Compound, System, Functional, Remark, Result
Pm-3m ScPt(110) on Cmce Ga(100), -, r²SCAN+rVV10, -, work of separation 2.00 J/m²; shortest distance across 2.51 Å; contact potential -0.80 eV
WTeS/WSe2 vdW heterojunction, -, r²SCAN+rVV10, -, binding energy 17.73 meV/Å²; spacing 3.446 Å; interface dipole 0.062 eV
"Ti-for-Ni substitution at the NiGe/Ge interface, NiGe(010) ∥ Ge(001)", impurity sheet density 1.55×10¹⁴ cm⁻², DFT-r2SCAN, the Fermi level reaches a band edge; an idealized interface; this method failed its lab check, shift of the electron barrier (doped less clean) 0.00 eV
Yb/InGaP2(001), -, r²SCAN with HSE06 band edges, this method failed a lab check: a barrier's change between two contacts on one III–V crystal; this method failed a lab check: a barrier's change between two nitrides or other such compounds on Si or Ge, electron barrier 0.29 eV; hole barrier 1.44 eV